First-principles data

At the PBE level, the (11-20) surface of θ-TaN in P-6m2 (8.8 Å film) shows a vacuum work function of 4.4 eV. In the lab, TaN (phase not stated) shows a work function of 4.3 eV (film, approximate, gate metal).